First-principles data

Calculations on a (001)-oriented SrRuO3/P4mm-BaTiO3/SrRuO3 heterostructure with SrO-terminated electrodes under short-circuit boundary conditions (17 cation planes thick, ending in TiO2, cubic perovskite SrRuO3 strained to fit the film, abrupt single-domain model, at the interface that the polarization points toward) with r2SCAN+rVV10 (remark: not checked against measurements) yield a Ti(film)–O(electrode) contacts per unit interface area of 6.4 per nm², a smallest interatomic separation between film-side Ti and electrode-side O of 1.84 angstrom, a mean contact distance d(Ti_film–O_electrode) of 1.84 angstrom, an O(film)–Sr(electrode) contacts per unit interface area of 25.4 per nm², a smallest interatomic separation between film-side O and electrode-side Sr of 2.79 angstrom and a mean contact distance d(O_film–Sr_electrode) of 2.79 angstrom.
Calculations on the boron–zinc neutral-atom pair in isolation (for the lowest-energy unrestricted determinant found) with scalar-relativistic CCSD(T) (remark: unlike r2SCAN's) yield a net number of unpaired spins at a separation of 1.6 Å of 1.
With RPBE-D3//r2SCAN+rVV10, we obtain for atomic Br adsorbed on bare Si(100), with buckled dimers (p(2×2)) (coverage 0.85 per nm²) (remark: the same calculation in r2SCAN+rVV10 missed its lab check) an adsorbate binding energy Eb (more negative = stronger binding) of -3.19 eV and an adsorption energy relative to ½ Br2 of -2.07 eV.
Calculations on the reaction SiH* → H* + Si* on Sc/Si-terminated ScSi(010) (axes c < a < b) with RPBE//rev-vdW-DF2 (remark: the program warned about an electronic state) yield an Ea from the adsorbed reactant of 0.41 eV.
With LDA, we obtain for a (101) superlattice of rutile TiO2 and ZrO2 (2 and 1 cation planes in turn, stress-free, space group P21/c, the ideal rutile cell's axes, single domain at 0 K and fixed strain) (remark: the same calculation in r2SCAN+rVV10 missed its lab check; the rutile cell can't hold a distortion that may lower it; undoped rutile TiO2 comes out much too soft) a lowest eigenvalue of ε(0) of 78.8, an intermediate principal value of the static permittivity tensor of 129 and a largest principal static dielectric constant of 135.
Calculations on a Zn atom (bonded to 4 O; 3.86 Å from the defect) at interstitial H (charge -1; as a hydroxyl; nearest metals Zn at 2.5 Å, Zn at 2.5 Å, Zn at 2.5 Å, Zn at 2.6 Å and Zn at 3.1 Å) in amorphous In-Ga-Zn oxide (In:Ga:Zn = 1:1:4) with HSE06 on r2SCAN geometries (remark: such values missed their lab check; a learned potential made the glass; metals trap two of the electrons, and in HSE06 such forms are almost never as stable as charge +1) yield a nuclear quadrupole coupling constant C_Q of ⁶⁷Zn of 19.8 MHz.
Calculations on Li1 Mg1 Pd1 Sn1 (F-43m, no. 216) (r2SCAN-relaxed structure) with r2SCAN + SOC yield a ballistic conductance per unit area across the (001) plane of 0.604 ×10¹⁵ S/m², a ballistic conductance per unit area across the (110) plane of 0.606 ×10¹⁵ S/m² and a ballistic conductance per unit area across the (111) plane of 0.635 ×10¹⁵ S/m².
With PBEsol + Boltzmann transport with a constant mean free path, we obtain for Pd1 Y1 Zn1 (P-62m, no. 189) (r2SCAN-relaxed structure) (remark: not checked against measurements) a Δρ⊥/ρ0 (orbital, averaged over three axes, Bλ = 100 T·nm) of 3.2 %, a Δρ⊥/ρ0 (orbital, averaged over three axes, Bλ = 1000 T·nm) of 63 %, a longitudinal orbital magnetoresistance Δρ/ρ at Bℓ = 100 T nm, averaged over three axes of 1.9 % and a longitudinal orbital magnetoresistance Δρ/ρ at Bℓ = 1000 T nm, averaged over three axes of 30 %.
Calculations on the aqueous-phase reaction of H2O with SiH2(OH)-Si(SiH3)3 (Si cluster model) that breaks the Si-Si bond (adduct-free direct route in pure H₂O, 3 explicit waters in addition to the reactants) with LC-ωPBE-D3(BJ)/SMD//B3LYP-D4 (remark: this method missed its lab check) yield a free energy of activation ΔG_act (25 °C, max. rise from reactants or any prior minimum) of 86.5 kJ mol⁻¹ and a lg(k/s⁻¹) per bond from Eyring theory in pure H2O at 25 °C of -2.4.
Calculations on an O atom (bonded to 3 Ga; 2.91 Å from the defect) at interstitial H (charge -1; as H on metal; nearest metals Ga at 1.6 Å, Ga at 2.1 Å, Ga at 2.8 Å, Ga at 2.8 Å and Ga at 3.5 Å) in amorphous Ga2O3 with r²SCAN (remark: not checked against measurements; a learned potential made the glass; usually not the lowest form at this charge; without the cell's charged background, about 0.2 eV higher per unit of positive charge; with the core hole its sign may differ) yield an O 1s BE shift (initial state only) vs. mean O BE of the defect-free film of -0.49 eV and a ΔEB(O 1s, initial state) with respect to the same site in the defect-free cell of -0.08 eV.
Calculations on a C atom (bonded to 3 C and Ir) of gaseous (1,5-cyclooctadiene)(ethylcyclopentadienyl)iridium (Ir(EtCp)(cod)) (molecule in vacuo) with RPBE ΔSCF on r2SCAN+rVV10 geometries (remark: its lab check passed, but lacked some of these elements) yield an EB(C 1s) (E_vac = 0, calibrated to one experimental line) of 290.09 eV and a XPS chemical shift of C 1s vs. C bonded to 4 H in CH4(g) of -0.75 eV.
Calculations on the reaction ZrH3Cl(g) → ZrH2Cl(g) + H(g) with ωB97M-V//ωB97X-D3(BJ) (remark: not checked against measurements; a structure keeps a stray imaginary mode) yield a bond dissociation energy at 0 K of 3.04 eV.
Calculations on Ni on Ru's site in RuSi (Pm-3m) with LAK + defect scattering theory (remark: not checked against measurements) yield a dilute-limit defect resistivity per at.% of 3.10 μΩ cm per at.%.
With r2SCAN+rVV10, we obtain for the reaction O-H* + HfCl4 → O-HfCl3* + HCl at a full inhibitor layer of pyridine (bound by pyridine + H* → C5H6N*; 1.4 per nm²), less one molecule per cell, on amorphous TiO2 surface bearing 4.1 OH groups per nm² (A = 1.46 nm² per cell) (remark: one patch of a glass that a learned potential made) a QTAIM charge of the reacting H atom at the transition state of 0.47 e, a QTAIM charge of the reacting Hf atom at the transition state of 2.54 e and a QTAIM charge of the reacting Cl atom at the transition state of -0.52 e.
With harmonic transition-state theory on rev-vdW-DF2, we obtain for the CH3CH2C(O)CHCCHC + O → CH3CHC(O)CHCCHC + OH reaction with all species adsorbed on Ru(0001) (remark: this method missed its lab check on barriers; the barrier may be too low, as DFT didn't follow the whole path) a log10 of the forward reaction rate per site in s⁻¹ at unit coverages and 200 °C of 0.8, a log10 of the forward reaction rate per site in s⁻¹ at unit coverages and 300 °C of 2.9, a log10 of the forward reaction rate per site in s⁻¹ at unit coverages and 400 °C of 4.4 and a log10 of the backward rate constant in site⁻¹ s⁻¹ at 300 °C and unit coverages of 6.8.
With ωB97M(2)//PBE0-D3(BJ), we obtain for the gas-phase reaction Pb(NEt2)2 → Pb(NHEt)(NEt2) + C2H4 (remark: not checked against measurements) a ΔH_rxn at 298 K of 66.1 kJ mol⁻¹.
Calculations on gaseous TaFCl⁺ (triplet, cation of: chlorofluorotantalum) with ωB97X-D3(BJ) yield a Ta–F distance of 1.810 angstrom, a Ta–Cl distance of 2.197 angstrom and an angle between the Ta–Cl and Ta–F bonds of 122 °.
Calculations on a surface Hf atom (bonded to 6 O, and to F of the adsorbate; 1.1 Å below the adsorbate-free surface's top heavy atom) beside intact adsorbed hexafluoroacetylacetone (enol) on bare monoclinic HfO2(-111) (coverage 0.76 per nm²) with r2SCAN+rVV10 (remark: at best metastable, as a reacted form is lower) yield a shortest Hf-O bond distance of 2.01 angstrom, a maximum Hf–O bond length of 2.27 angstrom and a Hf(surface)-F(adsorbate) bond distance of 2.71 angstrom.
With RPBE//rev-vdW-DF2, we obtain for NbBr2(a) + H(a) → NbBr(a) + HBr(a) on NbSi2(10-12) (Si-terminated) (remark: the surface itself rearranges) a ΔE‡ from the separately adsorbed reactants of 1.26 eV.
Calculations on the band of the bend of PH bonded to Ga, In and P (the lower in wavenumber of 2 such; one mode per cell) at the reacting site before the step PH3(g) + H* → PH2* + H2(g) (at a surface P atom; with one H on each dimer) on H-covered In0.5Ga0.5P(001)-2×2 (in-plane cell area of 1.3 nm²) with r2SCAN+rVV10 yield a ν̃_harm of 591 cm-1 and a harmonic wavenumber with deuterium substituted for hydrogen of 437 cm-1.
Calculations on a Zn atom (neighbours O at 1.90, 1.97, 2.03 and 2.27 Å; H at 1.85 Å; nearest metal Zn at 2.91 Å; 1.85 Å from the defect) at interstitial H (charge 0; as H on metal; nearest metals Zn at 1.7 Å, Zn at 1.9 Å, Ga at 2.9 Å, Zn at 3.6 Å and Ga at 3.7 Å) in amorphous oxide of Ga and Zn in the atomic ratio 1:2 with HSE06 on r2SCAN geometries (remark: a learned potential made the glass; the structure isn't a minimum in HSE06; the isotropic part lacks core polarization; this form is never the stable one in HSE06) yield a contact hyperfine coupling to the Zn-67 nucleus of -44.9 MHz, a zinc-67 principal hyperfine parameter A of smallest magnitude of -33.6 MHz, a principal ⁶⁷Zn hyperfine coupling constant of intermediate magnitude of -45.7 MHz and a ⁶⁷Zn HFC tensor principal value of greatest magnitude of -55.3 MHz.
Calculations on the gas-phase reaction InCl(NH2)2 → In(NH2)2 + Cl with CCSD(T)//PBE0-D3(BJ) (remark: not checked against measurements) yield a bond dissociation enthalpy at 298 K of 390.2 kJ mol⁻¹.
Calculations on Si-Ge bond breaking by H2O in the water-solvated Si(GeH3)2F-GeH3 cluster model of SiGe (+3 explicit H2O, pure H2O, associative) with PBE0-D3(BJ)/SMD//B3LYP-D4 (remark: this method missed its lab check; ωB97M-V's barriers for Ge and SiGe are far above those from measured etch rates) yield a free energy of activation ΔG_act (25 °C, max. rise from reactants or any prior minimum) of 83.3 kJ mol⁻¹ and a lg(k/s⁻¹) per bond from Eyring theory in pure H2O at 25 °C of -1.8.
Calculations on a nickel monosilicide(1 1 1) slab (Pnma, no. 62) (outer planes as cut: Ni/Si/Ni/Ni at depths of 0.0/0.2/1.0/1.2 Å, axes: 5.2 × 3.4 × 5.6 Å) with optB88-vdW//rev-vdW-DF2 (remark: not checked against measurements; the surface reconstructs far from this termination) yield a surface energy (at mid-range chemical potentials) of 2.36 J/m2.